Simulation summary

Sr3CaTl2N2 in Amm2, wavelength: 830, thickness: 10 / DFT-r2SCAN / chroma C*: 9 / share of sunlight that a flat surface absorbs: 53 % / share of daylight that a film 10 nm thick passes: 50 % / width of the hyperbolic range of photon energy: 1.13 eV
Ni3CuZn4 in I4/mmm / DFT-r2SCAN / density: 8.84 g/cm³ / cohesive energy: 3.18 eV/atom / states at Fermi level: 0.312 per eV per atom
clinopyroxene CaZnGe2O6 / DFT-r2SCAN / computed Kane energy of the transition across the least direct gap: 0.00 eV
LaAcO3 in P3m1 / DFT-r2SCAN / static permittivity: 24.9
K2AuSb in R3m / r²SCAN+rVV10 / density: 5.56 g/cm³ / energy above competing phases: 110 meV/atom / cohesive energy: 2.59 eV/atom / states at Fermi level: 0.03 per eV per atom
PbF2 in P-3m1 / DD-RSH-CAM with spin-orbit coupling / computed band gap: 4.43 eV [lab value: PbF2 (phase not stated): band gap 5.8 eV (300 K)]
Mg2Co3Al2 in I4/mmm / DFT-r2SCAN / density: 4.95 g/cm³ / energy above competing phases: 95 meV/atom / cohesive energy: 3.75 eV/atom / states at Fermi level: 0.27 per eV per atom
TiPd3In2 in P-3m1 / r²SCAN, from the optical spectrum / plasma energy of the free electrons: 2.71 eV